{"compound": "dissociation of Al(SiH3)Cl into Al(SiH3) and Cl in the gas phase", "method": "ωB97M-V//ωB97X-D3(BJ)", "remark": "not checked against measurements", "D_0 [eV]": 3.70}